| crystal | system | method | remark | BDE at 0 K [eV] |
|---|---|---|---|---|
| gas-phase dissociation NbCl5(NMe3) → NbCl5 + NMe3 | - | B2GP-PLYP-D3(BJ)//ωB97X-D3(BJ) | not checked against measurements | 1.06 |
| gas-phase dissociation TiCl3(dmp) → TiCl3 + dmp | dmp: 3-dimethylaminopropyl | ωB97M-V//ωB97X-D3(BJ) | not checked against measurements | 2.65 |
| gas-phase dissociation Pt(CO)2(NCMe) → Pt(CO)2 + MeCN | NCMe: acetonitrile | PBE0-D3(BJ)//ωB97X-D3(BJ) | not checked against measurements | 0.54 |
| the gas-phase dissociation Zr(NMe2)(OH)3 → Zr(OH)3 + NMe2 | - | CCSD(T)//ωB97X-D3(BJ) | not checked against measurements | 3.75 |